HSE06 predicts that CuK2Rb3As2 (R-3m, #166) has a calculated energy band gap of 1.5 eV.
r2SCAN predicts that Ho2SmLi3S6 (C2/m, #12) has a m*_DOS (electrons) of 1.2 m₀, a Nc at 300 K of 3.2e+19 cm⁻³, an energy separation between the two lowest conduction bands of 0.61 eV, an effective mass (holes) of 0.96 m₀, a hole DOS effective mass of 2.7 m₀ and a hole effective density of states (Nv) at 300 K of 1.1e+20 cm⁻³.
r2SCAN+rVV10 predicts that C12H12CoN10O2S2 (P21/c, #14) has an absolute difference between majority- and minority-spin VBM energies of 0.68 eV and a CBM offset between the two spin channels of 0.01 eV.
r2SCAN predicts that In4Ni2YSr (Amm2, #38) has a volume-normalised absorption cross-section of a small spherical particle in water over 400–700 nm of 16 μm²/μm³ and a volume-normalised absorption cross-section of a small spherical particle in water over 700–1350 nm of 6.5 μm²/μm³.
r2SCAN gives Ti5N2 (C2/c, #15) a spectral reflectance R(λ) at 450 nm of 48 %, a spectral reflectance R(λ) at 550 nm of 50 %, a spectral reflectance R(λ) at 633 nm of 49 % and a spectral reflectance R(λ) at 650 nm of 49 %.
r2SCAN with spin–orbit coupling predicts that Ac2SeS2 (P-3m1, #164) has a spin-orbit-induced spin splitting in the valence band of 0.00 meV, a spin-splitting parameter α of the valence band of 0.00 eV Å, a CB spin splitting of 0.00 meV and a spin-splitting coefficient α for conduction electrons of 0.00 eV Å.
r2SCAN gives Cu11YSi (C2/m, #12) an average net Bader charge per Y atom of 1.78 e, an average net Bader charge per Cu atom of -0.16 e and an average net Bader charge per Si atom of -0.07 e.
r2SCAN+U predicts that SrMgMn(PO4)2 (P-1) has a 11 component of the elastic stiffness tensor in Voigt notation of 160 GPa, a 12 component of the elastic stiffness tensor in Voigt notation of 71.2 GPa, a 13 component of the elastic stiffness tensor in Voigt notation of 54.1 GPa, a 22 component of the elastic stiffness tensor in Voigt notation of 82.0 GPa, a 23 component of the elastic stiffness tensor in Voigt notation of 71.3 GPa and a 33 component of the elastic stiffness tensor in Voigt notation of 140 GPa.
r2SCAN predicts that GaCu2S3 (Cc, #9) has a formation energy from the elements of -0.6 eV atom⁻¹.
r2SCAN predicts that FeRhPd (I4mm) has a spectral reflectance R(λ) at 450 nm of 63 %, a spectral reflectance R(λ) at 550 nm of 67 %, a spectral reflectance R(λ) at 633 nm of 68 % and a spectral reflectance R(λ) at 650 nm of 68 %.
r2SCAN+U gives VSb3P6O24 (R3, #146) a magnetization M of 0.1 μB/atom.
r2SCAN predicts that Pd2Mg3Sr2 (C2/m, #12) has a Fermi-level density of states of 0.52 per eV per atom.